{"formula": "neutral Hf atom interacting with a neutral Ta atom in vacuum", "case": "lowest electronic state found, head-on collision, by centre-of-mass energy", "xc": "scalar-relativistic LDA", "remark": "not checked against measurements; lacks spin-orbit coupling, which matters here", "minimum approach distance at an energy of 1 eV [Å]": 1.736, "minimum approach distance at an energy of 3 eV [Å]": 1.688, "minimum approach distance at an energy of 10 eV [Å]": 1.573, "minimum approach distance at an energy of 30 eV [Å]": 1.405, "minimum approach distance at an energy of 100 eV [Å]": 1.180}
{"formula": "an isolated pair of neutral Br and Rb atoms", "case": "lowest electronic state found, head-on collision, by centre-of-mass energy", "xc": "scalar-relativistic MP2", "remark": "not checked against measurements", "minimum approach distance at an energy of 1000 eV [Å]": 0.622}
{"formula": "neutral N atom interacting with a neutral Ru atom in vacuum", "case": "lowest electronic state found, head-on collision, by centre-of-mass energy", "xc": "scalar-relativistic LDA", "remark": "not checked against measurements", "minimum approach distance at an energy of 1000 eV [Å]": 0.4226, "minimum approach distance at an energy of 3000 eV [Å]": 0.2751}
{"formula": "neutral O atom interacting with a neutral Ne atom in vacuum", "case": "lowest electronic state found, head-on collision, by centre-of-mass energy", "xc": "scalar-relativistic Hartree-Fock", "remark": "not checked against measurements", "minimum approach distance at an energy of 1 eV [Å]": 1.817, "minimum approach distance at an energy of 3 eV [Å]": 1.551, "minimum approach distance at an energy of 10 eV [Å]": 1.134, "minimum approach distance at an energy of 30 eV [Å]": 0.855, "minimum approach distance at an energy of 100 eV [Å]": 0.630, "minimum approach distance at an energy of 300 eV [Å]": 0.4515}
{"formula": "an isolated pair of neutral Sb and La atoms", "case": "lowest electronic state found, head-on collision, by centre-of-mass energy", "xc": "scalar-relativistic PBE0", "remark": "not checked against measurements", "minimum approach distance at an energy of 1 eV [Å]": 2.167, "minimum approach distance at an energy of 3 eV [Å]": 2.079, "minimum approach distance at an energy of 10 eV [Å]": 1.891, "minimum approach distance at an energy of 30 eV [Å]": 1.633, "minimum approach distance at an energy of 100 eV [Å]": 1.304, "minimum approach distance at an energy of 300 eV [Å]": 1.015}
{"formula": "an isolated pair of neutral As and Hg atoms", "case": "lowest electronic state found, head-on collision, by centre-of-mass energy", "xc": "scalar-relativistic Hartree-Fock", "remark": "not checked against measurements", "minimum approach distance at an energy of 1 eV [Å]": 2.383, "minimum approach distance at an energy of 3 eV [Å]": 2.068, "minimum approach distance at an energy of 10 eV [Å]": 1.742, "minimum approach distance at an energy of 30 eV [Å]": 1.461, "minimum approach distance at an energy of 100 eV [Å]": 1.177, "minimum approach distance at an energy of 300 eV [Å]": 0.938}
{"formula": "neutral Nb atom interacting with a neutral Te atom in vacuum", "case": "lowest electronic state found, head-on collision, by centre-of-mass energy", "xc": "scalar-relativistic ωB97M-V", "remark": "not checked against measurements", "minimum approach distance at an energy of 1000 eV [Å]": 0.705, "minimum approach distance at an energy of 3000 eV [Å]": 0.503}
{"formula": "an isolated pair of neutral Be and Cs atoms", "case": "lowest electronic state found, head-on collision, by centre-of-mass energy", "xc": "scalar-relativistic r2SCAN", "remark": "not checked against measurements", "minimum approach distance at an energy of 1000 eV [Å]": 0.3837, "minimum approach distance at an energy of 3000 eV [Å]": 0.2379}
{"formula": "neutral Ag atom interacting with a neutral I atom in vacuum", "case": "lowest electronic state found, head-on collision, by centre-of-mass energy", "xc": "scalar-relativistic PBE0", "remark": "not checked against measurements", "minimum approach distance at an energy of 1 eV [Å]": 1.978, "minimum approach distance at an energy of 3 eV [Å]": 1.891, "minimum approach distance at an energy of 10 eV [Å]": 1.715, "minimum approach distance at an energy of 30 eV [Å]": 1.494, "minimum approach distance at an energy of 100 eV [Å]": 1.227, "minimum approach distance at an energy of 300 eV [Å]": 0.987}
{"formula": "an isolated pair of neutral P and Ag atoms", "case": "lowest electronic state found, head-on collision, by centre-of-mass energy", "xc": "scalar-relativistic MP2", "remark": "not checked against measurements", "minimum approach distance at an energy of 1000 eV [Å]": 0.546, "minimum approach distance at an energy of 3000 eV [Å]": 0.3723}
{"formula": "an isolated pair of neutral V and Os atoms", "case": "lowest electronic state found, head-on collision, by centre-of-mass energy", "xc": "scalar-relativistic CCSD(T)", "remark": "not checked against measurements", "minimum approach distance at an energy of 300 eV [Å]": 0.841, "minimum approach distance at an energy of 1000 eV [Å]": 0.632, "minimum approach distance at an energy of 3000 eV [Å]": 0.4542}
{"formula": "an isolated pair of neutral Al and Kr atoms", "case": "lowest electronic state found, head-on collision, by centre-of-mass energy", "xc": "scalar-relativistic ωB97M-V", "remark": "not checked against measurements", "minimum approach distance at an energy of 1000 eV [Å]": 0.4964, "minimum approach distance at an energy of 3000 eV [Å]": 0.3238}
{"formula": "an isolated pair of neutral K and Rb atoms", "case": "lowest electronic state found, head-on collision, by centre-of-mass energy", "xc": "scalar-relativistic PBE0", "remark": "not checked against measurements", "minimum approach distance at an energy of 1 eV [Å]": 2.560, "minimum approach distance at an energy of 3 eV [Å]": 2.198, "minimum approach distance at an energy of 10 eV [Å]": 1.812, "minimum approach distance at an energy of 30 eV [Å]": 1.466, "minimum approach distance at an energy of 100 eV [Å]": 1.098, "minimum approach distance at an energy of 300 eV [Å]": 0.811}
{"formula": "neutral Ga atom interacting with a neutral As atom in vacuum", "case": "lowest electronic state found, head-on collision, by centre-of-mass energy", "xc": "scalar-relativistic PBE0", "remark": "not checked against measurements", "minimum approach distance at an energy of 1 eV [Å]": 1.791, "minimum approach distance at an energy of 3 eV [Å]": 1.681, "minimum approach distance at an energy of 10 eV [Å]": 1.487, "minimum approach distance at an energy of 30 eV [Å]": 1.263, "minimum approach distance at an energy of 100 eV [Å]": 1.007, "minimum approach distance at an energy of 300 eV [Å]": 0.799}
{"formula": "neutral Kr atom interacting with a neutral Cd atom in vacuum", "case": "lowest electronic state found, head-on collision, by centre-of-mass energy", "xc": "scalar-relativistic PBE0", "remark": "not checked against measurements", "minimum approach distance at an energy of 1 eV [Å]": 2.562, "minimum approach distance at an energy of 3 eV [Å]": 2.179, "minimum approach distance at an energy of 10 eV [Å]": 1.796, "minimum approach distance at an energy of 30 eV [Å]": 1.482, "minimum approach distance at an energy of 100 eV [Å]": 1.166, "minimum approach distance at an energy of 300 eV [Å]": 0.917}
{"formula": "neutral Li atom interacting with a neutral Ge atom in vacuum", "case": "lowest electronic state found, head-on collision, by centre-of-mass energy", "xc": "scalar-relativistic CCSD(T)", "remark": "not checked against measurements", "minimum approach distance at an energy of 1000 eV [Å]": 0.2717, "minimum approach distance at an energy of 3000 eV [Å]": 0.1616}
{"formula": "neutral Al atom interacting with a neutral Ru atom in vacuum", "case": "lowest electronic state found, head-on collision, by centre-of-mass energy", "xc": "scalar-relativistic MP2", "remark": "not checked against measurements", "minimum approach distance at an energy of 1 eV [Å]": 1.656, "minimum approach distance at an energy of 3 eV [Å]": 1.590, "minimum approach distance at an energy of 10 eV [Å]": 1.439, "minimum approach distance at an energy of 30 eV [Å]": 1.238, "minimum approach distance at an energy of 100 eV [Å]": 0.987, "minimum approach distance at an energy of 1000 eV [Å]": 0.515}
{"formula": "an isolated pair of neutral Sc and Ru atoms", "case": "lowest electronic state found, head-on collision, by centre-of-mass energy", "xc": "scalar-relativistic CCSD(T)", "remark": "not checked against measurements; less sure, as one determinant describes the pair poorly", "minimum approach distance at an energy of 1 eV [Å]": 1.539, "minimum approach distance at an energy of 3 eV [Å]": 1.490}
{"formula": "neutral Li atom interacting with a neutral Ir atom in vacuum", "case": "lowest electronic state found, head-on collision, by centre-of-mass energy", "xc": "scalar-relativistic ωB97M-V", "remark": "not checked against measurements", "minimum approach distance at an energy of 300 eV [Å]": 0.536, "minimum approach distance at an energy of 1000 eV [Å]": 0.3531, "minimum approach distance at an energy of 3000 eV [Å]": 0.2214}
{"formula": "neutral Br atom interacting with a neutral Lu atom in vacuum", "case": "lowest electronic state found, head-on collision, by centre-of-mass energy", "xc": "scalar-relativistic PBE0", "remark": "not checked against measurements", "minimum approach distance at an energy of 1 eV [Å]": 1.868, "minimum approach distance at an energy of 3 eV [Å]": 1.806, "minimum approach distance at an energy of 10 eV [Å]": 1.658, "minimum approach distance at an energy of 30 eV [Å]": 1.444, "minimum approach distance at an energy of 100 eV [Å]": 1.159, "minimum approach distance at an energy of 300 eV [Å]": 0.911}
{"formula": "an isolated pair of neutral Zn and Ag atoms", "case": "lowest electronic state found, head-on collision, by centre-of-mass energy", "xc": "scalar-relativistic PBE0", "remark": "not checked against measurements", "minimum approach distance at an energy of 1000 eV [Å]": 0.619, "minimum approach distance at an energy of 3000 eV [Å]": 0.4483}
{"formula": "neutral Se atom interacting with a neutral Tl atom in vacuum", "case": "lowest electronic state found, head-on collision, by centre-of-mass energy", "xc": "scalar-relativistic PBE0", "remark": "not checked against measurements; lacks spin-orbit coupling, which matters here", "minimum approach distance at an energy of 1 eV [Å]": 1.919, "minimum approach distance at an energy of 3 eV [Å]": 1.838, "minimum approach distance at an energy of 10 eV [Å]": 1.669, "minimum approach distance at an energy of 30 eV [Å]": 1.452, "minimum approach distance at an energy of 100 eV [Å]": 1.184}
{"formula": "neutral Pd atom interacting with a neutral Ag atom in vacuum", "case": "lowest electronic state found, head-on collision, by centre-of-mass energy", "xc": "scalar-relativistic MP2", "remark": "not checked against measurements; less sure, as one determinant describes the pair poorly", "minimum approach distance at an energy of 1 eV [Å]": 2.057, "minimum approach distance at an energy of 30 eV [Å]": 1.466}
{"formula": "neutral Mn atom interacting with a neutral Pd atom in vacuum", "case": "lowest electronic state found, head-on collision, by centre-of-mass energy", "xc": "scalar-relativistic r2SCAN", "remark": "not checked against measurements", "minimum approach distance at an energy of 1 eV [Å]": 1.743, "minimum approach distance at an energy of 3 eV [Å]": 1.661, "minimum approach distance at an energy of 10 eV [Å]": 1.495, "minimum approach distance at an energy of 30 eV [Å]": 1.283, "minimum approach distance at an energy of 100 eV [Å]": 1.030, "minimum approach distance at an energy of 300 eV [Å]": 0.810}